Compound, Symmetry, Case, Functional, Remark, ε(0)
KPtO6I, P312, -, DFT-r2SCAN, -, 6.8
Cs3Ga3Sb2AsH3, R3, -, DFT-PBEsol, doubtful, 12.9
RbKAuAs, P21/m, -, DFT-PBEsol, doubtful, 12.8
RbScS2O8, P-3m1, -, DFT (LDA), -, 7.3
Be3ZnS2Se2, R3m, "biaxial ε_∥ = -1.5%, (0001) plane", DFT-r2SCAN, -, 7.8
ordered Cs0.5Rb0.5Al0.5Ga0.5S2, C2, -, DFT-PBEsol, -, 9.2
Mg2S3O, P21, -, DFT-r2SCAN, -, 11.8
CuBC4N4, P-43m, "(001) plane strained biaxially by -2.4%, remaining dimensions unchanged", DFT-r2SCAN, -, 3.4
ZnC4H4Se4, C2, -, DFT-PBEsol, -, 5.6
FrLuS2, P63/mmc, -, DFT-PBEsol, -, 13.3
Ba2YAg5S6, C2/m, -, DFT-r2SCAN, -, 14.4
Sr3S2Te, P-3m1, -, DFT-PBEsol, -, 12.0